When RbPd2HgTl (I-4m2) is calculated with DFT (r2SCAN), the calculated bandgap is 0.0 eV.